* SnTe₅ [Cmcm, no. 63]: BEEF-vdW (remark: doubtful: it includes the strain energy of another functional's geometry) formation energy 0.09 eV/atom
* RhScAs [P-62m, no. 189]: HSE06 hybrid DFT (remark: doubtful: it includes the strain energy of another functional's geometry) formation energy -1.35 eV/atom
* Sc₃LaH₄I₈ [Imm2, no. 44]: r²SCAN+D3(BJ) formation energy -1.40 eV/atom
* ordered Sn₀.₂₅Ge₀.₅Si₀.₂₅S₂ [P2, no. 3]: WC (remark: doubtful: it includes the strain energy of another functional's geometry) formation energy -0.41 eV/atom
* AlZnPdTi [F-43m, no. 216]: DFT (PBEsol) formation energy -0.52 eV/atom
* GaIn₂S₄ [P2₁/m, no. 11]: BEEF-vdW formation energy -0.55 eV/atom
* Sn₂InY₂ [P4/mbm, no. 127]: OFR2 (remark: doubtful: it includes the strain energy of another functional's geometry) formation energy -0.64 eV/atom
* Pd₈CoFeMn [Cm, no. 8]: MACE-MPA-0 (machine-learned potential) formation energy -0.11 eV/atom
* HfSc₄N₅ [Immm, no. 71]: HSE06 hybrid DFT (remark: doubtful: it includes the strain energy of another functional's geometry) formation energy -2.09 eV/atom
* InAuMgCa [Cmc2₁, no. 36]: PET-MAD-S 1.6 (machine-learned potential) formation energy -0.63 eV/atom
* NiRu₃Y₄ [I4/mmm, no. 139]: r2SCAN meta-GGA formation energy -0.35 eV/atom
* AgAu₅ [P-62m, no. 189]: HSE06 hybrid DFT (remark: doubtful: it includes the strain energy of another functional's geometry) formation energy -0.02 eV/atom
* AgCNTe [Pnnm, no. 58]: vdW-DF2 (remark: doubtful: it includes the strain energy of another functional's geometry) formation energy 0.34 eV/atom
* NbTa₄Ge₃ [I4/mcm, no. 140]: HSE06 hybrid DFT (remark: doubtful: it includes the strain energy of another functional's geometry) formation energy -0.49 eV/atom
* Mn₈CN [Fm-3m, no. 225]: DFT (PBEsol) (remark: doubtful) formation energy -0.17 eV/atom
* W5RuPt4 [P4/mmm]: DFT-LDA (remark: doubtful: it includes the strain energy of another functional's geometry) formation energy -0.17 eV/atom
* Mo₂TiSi₆ [C222, no. 21]: DFT-LDA (remark: doubtful: it includes the strain energy of another functional's geometry) formation energy -0.59 eV/atom
* Pb2SSe [I41/amd]: DFT (PBEsol) formation energy -0.55 eV/atom
* SnSr₃BaS₅ [Cm, no. 8]: DFT-LDA formation energy -1.92 eV/atom
* NiBa₂B₂O₆ [C2/m, no. 12]: DFT (PBEsol) formation energy -2.39 eV/atom
* InGa₅Sb₃BiAs₂ [Pm, no. 6]: DFT (PBEsol) formation energy -0.11 eV/atom
* C40 TaSi2 [P6422]: r2SCAN meta-GGA formation energy -0.46 eV/atom [measured: formation enthalpy -28 kcal/mol (C40)]
* Bi₂Ag₃CuO₈ [P-1, no. 2]: HSE06 hybrid DFT (remark: doubtful: it includes the strain energy of another functional's geometry) formation energy -0.33 eV/atom
* TaSc₂BC [C2, no. 5]: DFT (PBEsol) formation energy -0.43 eV/atom
* SrCa3Pt2Pd [R3m]: DFT-LDA (remark: doubtful: it includes the strain energy of another functional's geometry) formation energy -0.74 eV/atom
* In2AlTe4 [I-42m]: TM (remark: doubtful: it includes the strain energy of another functional's geometry) formation energy -0.25 eV/atom
* Cu₂NiCo₄ [C2/m, no. 12]: PET-OMat-S (machine-learned potential) formation energy 0.08 eV/atom
* ordered TaAs₀.₅P₀.₅ [Cm, no. 8]: r2SCAN meta-GGA formation energy -0.81 eV/atom
* niobium(IV) sulfide (NbS₂) [R3m, no. 160]: vdW-DF2 formation energy -1.22 eV/atom [measured: NbS2 (phase not stated): formation enthalpy -356 kJ/mol (298.15 K)]
* Mo₂Ti [P-3m1, no. 164]: MS-B86bl (remark: doubtful: it includes the strain energy of another functional's geometry) formation energy -0.12 eV/atom
* Sn₆SiO₈ [F-43m, no. 216]: DFT (PBEsol) formation energy -1.64 eV/atom
* RhRuTaGe [I-4m2, no. 119]: HSE06 hybrid DFT (remark: doubtful: it includes the strain energy of another functional's geometry) formation energy -0.67 eV/atom